First-principles data

PBE predicts that wurtzite AlP in P63mc has a C33 of 168.9 GPa and a C44 of 37.59 GPa.